Calculations on a Ga atom (bonded to 4 O; 2.56 Å from the defect) at interstitial H (charge -1; as H on metal; nearest metals Zn at 1.6 Å, Zn at 1.8 Å, Ga at 2.6 Å, Zn at 2.7 Å and In at 3.2 Å) in amorphous InGaZnO4 with LAK on r2SCAN geometries (remark: such values missed their lab check; a learned potential made the glass; usually not the lowest form at this charge) yield a gallium-71 quadrupolar coupling C_Q of 12.3 MHz.